With HSE06-D3(BJ)//r2SCAN+rVV10, we obtain for (2,4-dimethylpentadienyl)(ethylcyclopentadienyl)ruthenium adsorbed on a full inhibitor layer of acetic acid (bound by AcOH + OH* → C2H3O2* + H2O; 0.7 per nm²) on methylated amorphous SiO$_2$ with 2.8 Si-CH$_3$/nm² and 1.4 OH/nm² (model of SiOCH) (1.45 nm² cell) (remark: not checked against measurements; one patch of a glass that a learned potential made; the slab may have a lower form) a molecular adsorption energy (negative if bound) of -0.79 eV. Calculations on Mo(CO)6 adsorbed on a full inhibitor layer of pyridine (bound by pyridine → C5H4N* + ½ H2; 4.7 per nm²) on bare W(110) (1.48 nm² cell) with r2SCAN+rVV10 (remark: not checked against measurements) yield a molecular adsorption energy (negative if bound) of -0.44 eV.